* 3C-SiC in F-43m, +1.2% uniaxial strain along [001]: GLLB-SC reciprocal of the direction-averaged inverse hole effective mass 0.467 m₀ [measured: unstrained SiC (3C, F-43m): hole mass 0.45 m_e]
* Na₂H₄NiSe₂O₁₀ in P1̄, -1% biaxial strain in the (100) plane: PBE (remark: doubtful: the differences between the cells may be largely numerical noise or rounding) reciprocal of the direction-averaged inverse hole effective mass 7.180 m₀
* Al₄In₃P₃As₄ in R3m, at 1.5 GPa: PBEsol reciprocal of the direction-averaged inverse hole effective mass 0.243 m₀
* AlInO₃ in P6₃/mmc, at 3 GPa: PBE+D3 reciprocal of the direction-averaged inverse hole effective mass 1.432 m₀
* TiSiC₂ in P6₃mc: GLLB-SC reciprocal of the direction-averaged inverse hole effective mass 0.922 m₀
* Tl₃AsS₃ in R3m, +2.25% shear strain between [0001] and [11-20]: WC reciprocal of the direction-averaged inverse hole effective mass 0.357 m₀
* YScO₃ in R3c: WC (remark: doubtful) reciprocal of the direction-averaged inverse hole effective mass 4.593 m₀
* AlScN₂ in R3̄m, +3.6% biaxial strain in the (10-10) plane: LDA reciprocal of the direction-averaged inverse hole effective mass 0.466 m₀
* Al₃Ga₂InN₆ in Cm, -1.5% uniaxial strain along [100]: PBEsol reciprocal of the direction-averaged inverse hole effective mass 0.607 m₀, strain energy 2.364 meV/atom, longitudinal stress in uniaxial tension (+) or compression (−) -4.033 GPa
* SnSi₇C₈ in P3m1, +1.2% biaxial strain in the (0001) plane: r2SCAN+SOC reciprocal of the direction-averaged inverse hole effective mass 0.762 m₀
* MoWSe₄, 2D sheet, +3% biaxial strain in its plane: r²SCAN reciprocal of the direction-averaged inverse hole effective mass 1.914 m₀, strain energy 24.75 meV/atom, average in-plane stress σ2D (+ tensile, − compressive) 4.012 N/m
* PtK₂C₂ in P3̄m1, +2% biaxial strain in the (0001) plane: PBEsol (remark: doubtful: the differences between the cells may be largely numerical noise or rounding) reciprocal of the direction-averaged inverse hole effective mass 0.453 m₀